| compound | symmetry | functional | phonon-limited electrical resistivity at 300 K in the lowest-resistivity direction [uOhm cm] | ρ_max/ρ_min over crystal directions | phonon contribution to the electrical resistivity at 77 K (Ziman formula) [uOhm cm] | phonon-limited temperature coefficient of resistivity α (300 K) [% per K] | Drude transport lifetime τtr at T = 300 K [fs] | plasma frequency (PBEsol) [eV] |
|---|---|---|---|---|---|---|---|---|
| tetragonal BaCoRuSb2 | I-4m2 | GGA-PBEsol | 47.00 | 1.20 | 10.13 | 0.35 | 11.0 | 2.99 |